Simulation summary

LiLa2O3H (010) (Immm), 5.6 Å thick film | hybrid DFT (HSE06) | theoretical smallest direct gap 2.640 eV